Calculated properties

Cu₆Pd (R3̄m, #166), neutral vacant palladium site, 28-atom cell / PBEsol / density of states within about 0.4 eV of the Fermi level: 0.312 states/eV per atom